Calculated properties

At the ωB97X-D3(BJ) level, gaseous MnCp(CO)(NCMe)⁻ (quartet, rearranged, anion of: (acetonitrile)(carbonyl)(cyclopentadienyl)manganese) (remark: a ground state's spin is unsure) shows a Hirshfeld charge on the Mn atom of 0.18 e and a Hirshfeld spin population on the Mn atom of 3.35.